Calculated properties

When WB2O6 in Cm, no. 8 is calculated with PBEsol, the net spin moment is 0.0 μB/atom.
When Ca2La2O(BO3)2F2 in P-62m, no. 189 is calculated with r²SCAN, the net spin moment is 0.0 μB/atom.
We ran r²SCAN on Na2AgAsI6 in R-3 and found that its net spin moment is 0.0 μB/atom.
We ran r²SCAN on NdW6Si2 in I4/mmm (remark: 4f moments left out) and found that its net spin moment is 0.0 μB/atom.
When Cs2KTlF6 in Fm-3m is calculated with r²SCAN, the net spin moment is 0.0 μB/atom.
We ran r²SCAN on lead(IV) fluoride in I4/mmm, no. 139 and found that its net spin moment is 0.0 μB/atom.
We ran r²SCAN on Mo2BH in Cmcm and found that its net spin moment is 0.0 μB/atom.
When YbCoIn5 in P4/mmm, no. 123 is calculated with r²SCAN, the net spin moment is 0.0 μB/atom.